Simulation summary

* ruthenium aluminide (space group #221), step along [011] on the Al-terminated (100) surface, unreconstructed, one layer high, from the vicinal (2 -1 1) surface with terraces 4.2 Å wide, second lowest-energy edge termination in PBEsol at midway chemical potentials, whose least coordinated atom is Al with 4 neighbours, with 1 more Al atom per period than the crystal and its terraces would have: DFT (PBEsol) (remark: the same calculation in r2SCAN+rVV10 missed its lab check) E<sub>step</sub> per period (μ halfway between the pure-element limits) 1908 meV, step energy per unit length at chemical potentials midway between the pure-element limits 453.0 meV/Å, step energy per repeat unit under Ru-rich conditions (Δμ_Ru = 0 relative to elemental Ru) 2522 meV, step energy per repeat unit under Al-rich conditions (Δμ_Al = 0 relative to elemental Al) 1293 meV
* aqueous conversion of [MoOF(OH)3]⁻ (trigonal bipyramidal, doublet) to [MoOF(OH)3(H2O)]⁻ (octahedral, doublet), balanced with H2O(l): ωB97M-V/SMD//B3LYP-D4 with 12 explicit outer waters and a learned potential's vibrations (remark: not checked against measurements; unsure by about 10 kJ/mol) standard Gibbs free energy change at 25 °C 13.0 kJ/mol
* (Al, Ta) co-doped rutile TiO<sub>2</sub> with 1 Al and 1 Ta on Ti sites in 8 formula units, film orientation: (110), biaxial strain: -2%, space group: Cm, configuration: lowest in energy found, axes: ideal rutile cell with a ≤ b: DFT-LDA (remark: not checked against measurements; for one orientation of the dopants; undoped rutile TiO2 comes out much too soft; includes local shifts around the defects) average Ti polar off-centering along a 0.022 Å, average b-axis polar displacement of titanium atoms 0.022 Å, average polar shift of Ti in the c direction 0.025 Å
* a-InGaZnO (In:Ga:Zn = 2:1:2), In atom (with a share of the trapped electrons; neighbours O at 2.14, 2.18, 2.33 and 2.60 Å; nearest metal In at 2.81 Å; 4.12 Å from the defect) at interstitial H (charge -1; as a hydroxyl; nearest metals Zn at 2.3 Å, Zn at 2.4 Å, In at 2.5 Å, In at 2.7 Å and In at 3.3 Å): LAK ΔSCF on r2SCAN geometries (remark: not checked against measurements; a learned potential made the glass; metals trap two of the electrons, and in HSE06 such forms are almost never as stable as charge +1; includes a lasting rearrangement of the glass; without the cell's charged background, about 0.2 eV higher per unit of positive charge) indium 3d core-level binding energy minus its mean value in the film without defects -0.18 eV
* amorphous Ga<sub>2</sub>O<sub>3</sub>, O atom (bonded to 3 Ga at 1.84 to 1.90 Å) (the lower in coupling of 2 such), no defects, quench #1: DFT (r2SCAN) (remark: such values missed their lab check; a learned potential made the glass) NQCC C_Q for ¹⁷O 3.67 MHz, quadrupolar asymmetry parameter η<sub>Q</sub> 0.45
* reaction RuCp2(g) + 6 O3(g) → Ru(s) + 8 CO2(g) + 2 CO(g) + 5 H2(g): rev-vdW-DF2 (remark: this method missed its lab check, putting depositions too far uphill) electronic reaction energy ΔE<sub>r</sub> -42.13 eV, reaction free energy ΔG(T = 200 °C, p<sub>i</sub> = 1 bar for each gas) -47.90 eV, reaction free energy ΔG(T = 300 °C, p<sub>i</sub> = 1 bar for each gas) -48.96 eV, reaction free energy ΔG(T = 400 °C, p<sub>i</sub> = 1 bar for each gas) -50.03 eV
* product complex for the gas-phase abstraction reaction WOCl<sub>4</sub> + CH<sub>3</sub> → WOCl<sub>3</sub> + CH<sub>3</sub>Cl, spin doublet: PW6B95-D3(BJ)//ωB97X-D3(BJ) (remark: not checked against measurements; strong spin-orbit coupling is left out) enthalpy minus the summed enthalpies of the isolated reactants, all at 298 K -119.1 kJ/mol
* silicon carbide (space group #216), [100] tensile deformation with full transverse and shear relaxation: DFT (PBEsol) true tensile stress σ at ε = 15% 53.1 GPa, true tensile stress σ at ε = 17.5% 61.4 GPa, true tensile stress σ at ε = 20% 69.2 GPa, true tensile stress σ at ε = 22.5% 76.1 GPa, true tensile stress σ at ε = 25% 82.1 GPa, true tensile stress σ at ε = 27.5% 87.1 GPa
* HfO<sub>2</sub>(-111) (monoclinic, hydroxylated, 2.3 terminal OH nm⁻² + 2.3 bridging OH nm⁻²), C atom (in C10H31N5Ta; bonded to 3 H and N; one of 10 alike) of reacted Ta(NMe2)5 (turned into C10H31N5Ta (with H from the slab, on Hf and O)), adsorption density 0.76 nm⁻²: PBEsol ΔSCF on r2SCAN+rVV10 geometries (remark: not checked against measurements; other products may be lower) core-level C 1s binding-energy shift (relative to C bonded to 3 H and N in gaseous Ta(NMe2)5) -0.66 eV
* Ge (Fd-3m) doped with 0.463 at.% substitutional Sn (2.0×10²⁰ cm⁻³), neutral dopants in a periodic supercell, undoped r2SCAN lattice parameters: DFT (r2SCAN) (remark: not checked against measurements) calculated lattice-strain contribution to the doping-induced band gap change -0.007 eV
* 2H-molybdenum disulphide (space group #194), point defect Cl<sub>i</sub>: DD-RSH-CAM (remark: a lower state may be missing; this method missed its lab check) maximum stable charge state 1 e, lowest stable net charge -1 e
* Ti<sub>2</sub>InC MAX phase: DFT (r2SCAN) (remark: not checked against measurements) squared Drude plasma frequency (ħω_p)² along a 18.0 eV², squared Drude plasma frequency (ħω_p)² along c 3.30 eV²
* SiCHCH<sub>2</sub>(a) → CH<sub>2</sub>CH(a) + Si(a) on the Cu(111) facet: r2SCAN+rVV10//rev-vdW-DF2 (remark: not checked against measurements) reaction energy E<sub>rxn</sub>, non-interacting separate adsorbates 0.77 eV
* gas-phase formation of Al(OOH)Cl2 and HCl from AlCl3 and H2O2 by protonolysis: collision-limit rate theory on PW6B95-D3(BJ)//ωB97X-D3(BJ) (remark: the same calculation in ωB97M-V missed its lab check on rates; no saddle was found, and the real rate may be far lower; a second search found a slower path, over a saddle) upper limit to log₁₀ k at 100 °C (high-pressure limit, k in cm³ molecule⁻¹ s⁻¹) -10.4, upper limit to log₁₀ k at 200 °C (high-pressure limit, k in cm³ molecule⁻¹ s⁻¹) -10.2, upper limit to log₁₀ k at 300 °C (high-pressure limit, k in cm³ molecule⁻¹ s⁻¹) -10.1, upper limit to log₁₀ k at 400 °C (high-pressure limit, k in cm³ molecule⁻¹ s⁻¹) -10.0
* the gas-phase dissociative ionization e⁻ + GeBrI3 → GeI3⁺ + Br + 2 e⁻: ωB97M-V//ωB97X-D3(BJ) (remark: not checked against measurements) 0 K thermochemical threshold energy 10.50 eV
* transition state of the gas-phase reaction Al(CH3CH(CH3)O)(CH3)2 + Si(OH)(CH3)(OSiH3)2 → Al(OSi(CH3)(OSiH3)2)(CH3CH(CH3)O)(CH3) + CH4, singlet path; second reactant: a molecular model of a silanol beside a methyl; surface modeled: a low-k organosilicate: ωB97X-D3(BJ) imaginary frequency ν‡ (absolute value) 1217 cm⁻¹, r_Al–H (extra reactant–reactant bond) 1.79 Å, Mayer bond order for the additional inter-reactant Al-H bond 0.16, Σq_Hirshfeld (atoms of reactant 1) 0.04 e
* a-InGaZnO (In:Ga:Zn = 1:3:6), O atom (bonded to 1 In, 1 Ga and 1 Zn; to 1 In, 1 Ga and 2 Zn without the defect; 3.04 Å from the defect) at an O vacancy holding two H (charge +2; as one H on metal and a hydroxyl; the missing O was bonded to 1 In, 1 Ga and 1 Zn; nearest metals Ga at 2.1 Å, Zn at 2.5 Å, In at 2.7 Å, Zn at 3.3 Å and Ga at 3.5 Å): DFT (r2SCAN) (remark: such values missed their lab check; a learned potential made the glass) NQCC C_Q for ¹⁷O 4.29 MHz, quadrupolar asymmetry parameter η<sub>Q</sub> 0.82
* a-Al<sub>2</sub>SiO<sub>5</sub>, reaction Si-O + NH3 → Si-NH2 + H-O of one molecule with one Si-O bond, minimum from a search over such bonds: PBE0-D3(BJ) on r2SCAN+rVV10 geometries (remark: the same calculation in r2SCAN+rVV10 missed its lab check on reaction energies; a learned potential made the glass; the search is unsure in glasses with a metal) reaction energy relative to the gas-phase molecule and the pristine glass (negative = exothermic) -0.53 eV
* interstitial hydrogen near the interface between amorphous Al<sub>2</sub>O<sub>3</sub> and the underlying amorphous InGaZnO<sub>4</sub>, 4.5 Å inside a-InGaZnO<sub>4</sub> from interface 1, coordinated by 1 O (q = +1) or 1 Ga (q = -1), E<sub>F</sub> = E<sub>V</sub> of a-InGaZnO<sub>4</sub>, H<sub>2</sub> molecule reference: HISS (remark: one site in one model; not checked against measurements) E<sub>f</sub> (q = -1) 3.59 eV
* gaseous Sb(OH)⁻, doublet, anion of: hydroxoantimony: ωB97X-D3(BJ) Sb partial atomic charge (Hirshfeld) -0.67 e, Hirshfeld charge of the hydroxo ligand -0.33 e, spin population (Hirshfeld) of the antimony atom 0.92, spin population (Hirshfeld) of the hydroxido ligand 0.08
* H-covered 4H-SiC(000-1), neutral N atom on Si's site, 0.98 nm² cell: r2SCAN+rVV10 mean length of the N atom's bonds to the host (in the sixth atomic layer) 1.59 Å
* indium gallium zinc oxide (space group #160), point defect Ba<sub>Zn</sub>, optimal growth conditions for doping, Ba at -5.24 eV and Zn at -2.18 eV on a chemical-potential scale where the pure elements are 0: r2SCAN with HSE06 band edges + a polaron self-interaction correction (remark: not checked against measurements) formation energy (charge +1, Fermi level at VBM) 2.13 eV
* CF<sub>3</sub>C(O)O(a) → CF<sub>2</sub>C(O)O(a) + F(a) on the Ir(111) facet: rev-vdW-DF2 (remark: not checked against measurements) reaction energy E<sub>rxn</sub>, non-interacting separate adsorbates 0.48 eV
* tetragonal (P42/nmc) HfO<sub>2</sub> doped with Si on 6.25% of the cation sites, plus uncompensated vacancies on 1.56% of the O sites, fully relaxed, single Hf<sub>30</sub>Si<sub>2</sub>O<sub>63</sub> SQS: DFT-LDA (remark: not checked against measurements; the tetragonal cell is distorted, and is tetragonal only on average) orientationally averaged ε<sub>∞</sub> 5.26